Calculated properties

Q: What does PBEsol ΔSCF on r2SCAN+rVV10 geometries give for a surface Mo atom (bonded to O and 10 Mo, and to Br of the adsorbate; 1.0 Å below the adsorbate-free surface's top heavy atom; one of 3 alike) beside intact adsorbed HfBr4 on Mo(110), with half a layer of O in threefold hollows (2×1) (coverage 0.89 per nm²) (remark: its lab check passed, but had no case like this; partly dissociated, with a bond stretched by over 18%)?
A: The core-level Mo 3d5/2 binding energy (from the Fermi level, calibrated to one measured line) is 228.02 eV and the core-level Mo 3d5/2 binding-energy shift (relative to the substrate's own line) is 0.13 eV.